Calculated properties

Calculations on the etch step (*CH2)2(*O)SiF + HF(g) + HF(g) → (*CH2)(*O)SiF2 + *CH3 + HF(g) (HF breaking the Si-C back bond, with a second HF as the proton's relay; CH2 in place of two of the site's O neighbours) on α-cristobalite SiO2(101) with 4.9 single silanols per nm² (1.63 nm² cell) with r2SCAN+rVV10 yield a length of the new Si-F bond in the product of 1.58 Å and a length of the new C-H bond in the product of 1.09 Å. Calculations on the etch step (*Si)2(*SiF)SiF + F(g) → (*Si)(*SiF)SiF2 + *Si• (F• breaking the Si-Si back bond) on silicon (100)-(2×1) with a single fluorine on each dimer atom (surface unit cell of 1.18 nm²) with r2SCAN+rVV10 yield a length of the new Si-F bond in the product of 1.59 Å.